- β-ZrF4(-111), reaction Zr(NMe2)* + F* + HNMe2(g) → Zr(NMe2)2* + HF(g) at a top Zr atom (originally bonded to 6 F), 1.80 nm² cell: HSE06-D3(BJ)//r2SCAN+rVV10 (remark: not checked against measurements; a state may be metastable) ΔE$_{uptake}$ of the ligand 1.21 eV
- bixbyite In$_2$O$_3$ (Ia-3), Te substitutional on O (TeO), spin state with total moment 0 μB for defect charge +4 and 1 μB for defect charge +3: HISS (remark: it has rearranged away from the named sites; one charge is never the lowest (negative U); the host also self-traps holes; from an extrapolated curve; such barriers missed their lab check, and real ones can be far lower) E$_b$ (Marcus), hole capture, q = +3 0.29 eV
- cyclo[C(CHCH)CCCHCH]* → CHCHCCHCHCC* on Al-terminated NiAl(100): RPBE//rev-vdW-DF2 (remark: not checked against measurements) reaction energy for separately adsorbed reactants and products 0.67 eV
- amorphous oxide of Ga and Zn in the atomic ratio 1:1, O atom (bonded to 2 Ga; 3.88 Å from the defect) at interstitial H (charge +1; as a hydroxyl; nearest metals Ga at 2.4 Å, Ga at 2.5 Å, Zn at 2.8 Å, Zn at 2.8 Å and Ga at 3.0 Å): DFT-r2SCAN (remark: not checked against measurements; a learned potential made the glass; without the cell's charged background, about 0.2 eV higher per unit of positive charge; with the core hole its sign may differ) initial-state contribution to the O 1s binding energy shift from the average over O atoms in the defect-free film -0.39 eV, defect-induced initial-state shift in the O 1s binding energy of the same atom 0.13 eV
- gaseous MoH2, name: molybdenum dihydride: G0W0@ωB97X-D3(BJ)//ωB97X-D3(BJ) (remark: not checked against measurements) ionisation energy of occupied level 1, counted from the highest, degenerate levels grouped 8.3 eV, ionisation energy of occupied level 2, counted from the highest, degenerate levels grouped 8.9 eV, ionisation energy of occupied level 3, counted from the highest, degenerate levels grouped 10.3 eV, ionisation energy of occupied level 4, counted from the highest, degenerate levels grouped 10.7 eV, ionisation energy of occupied level 5, counted from the highest, degenerate levels grouped 10.9 eV, ionisation energy of occupied level 6, counted from the highest, degenerate levels grouped 11.2 eV
- inward migration of atomic fluorine at the (100) surface of molybdenum, starting at the energetically preferred surface site and ending at the preferred site in the first 2.15 Å below the surface, 1.3 F atoms/nm²: BEEF-vdW on rescaled rev-vdW-DF2 geometries (remark: not checked against measurements) E$_a$ (overall, without ZPE) 5.69 eV
- amorphous oxide of In and Zn in the atomic ratio 1:5, Zn atom (bonded to 4 O; 3.43 Å from the defect) at an O vacancy holding one H (charge -1; as H on metal; the missing O was bonded to 2 In and 2 Zn; nearest metals Zn at 1.8 Å, In at 2.3 Å, In at 2.4 Å, Zn at 2.7 Å and Zn at 3.6 Å): LAK on r2SCAN geometries (remark: such values missed their lab check; a learned potential made the glass; it may ionize in a larger cell; metals trap two of the electrons, and in HSE06 such forms are almost never as stable as charge +1) ⁶⁷Zn NMR quadrupolar coupling parameter C_Q 14.4 MHz
- P(CH$_3$)$_3$ adsorbed on the η2-phase CuAl (001) surface, Al/Cu-terminated, in the b < c < a cell setting, slab area 1.23 × 10⁻¹⁴ cm² per cell: r2SCAN+rVV10//rev-vdW-DF2 (remark: not checked against measurements) integral adsorption energy per adsorbate at 0.8 nm⁻² (negative if bound) -1.52 eV, integral adsorption energy per adsorbate at 1.6 nm⁻² (negative if bound) -1.45 eV, integral adsorption energy per adsorbate at 2.4 nm⁻² (negative if bound) -1.35 eV, integral adsorption energy per adsorbate at 3.2 nm⁻² (negative if bound) -1.16 eV
- α-quartz GeO2 (P3121), Au on Ge's site: DFT-HSE06 (remark: spin-orbit coupling matters here, and is left out; less sure for a partly filled d or f shell; a charge may not be stable; the host's gap may be too narrow) donor level (0/+1) above E$_v$ 1.84 eV, donor ionization energy (0/+1) 3.74 eV, double acceptor level (-2/-1) above E$_v$ 5.12 eV, double acceptor level (-2/-1) below E$_c$ 0.47 eV, triple acceptor level (-3/-2) above E$_v$ 5.13 eV, triple acceptor level (-3/-2) below E$_c$ 0.45 eV
- gas-phase dissociation BCl2(iPr-amd)⁻ → BCl2 + iPr-amd⁻, iPr-amd: N,N'-diisopropylacetamidinato: ωB97M-V//ωB97X-D3(BJ) (remark: not checked against measurements) E$_{diss}$ at 0 K 3.71 eV
- OH-terminated amorphous InGaZnO$_4$ (6.9 OH nm⁻²), band of the Ga-O stretch of O bonded to Ga and Mo (mixed with the symmetric Mo-O stretch of O bonded to Ga and Mo; the lower in wavenumber of 2 such; one mode per cell) at the reacting site after the step O-H* + O-MoO2Cl* → (O)2MoO2* + HCl (earlier: MoO2Cl2 binds at O-H and loses Cl as HCl), computational cell 1.2 nm² in area: r2SCAN+rVV10 (remark: such values missed their lab check in r2SCAN+rVV10; one small patch, and a learned potential made the glass; the product may have lower forms) harm. freq. 493 cm⁻¹, harmonic wavenumber after deuteration (H → D) 498 cm⁻¹
- reaction of H$_2$O$_2$ with Ge(OH)(OGeOH) in water to give Ge(OH)(OOH) and Ge(OH)$_2$, pure water as a continuum only, non-dissociated solutes at 1 mol/L: PBE0-D3(BJ)/SMD//B3LYP-D4 (remark: checked against only a few measurements) Gibbs free energy change for the reaction at 25 °C 5.1 kJ mol⁻¹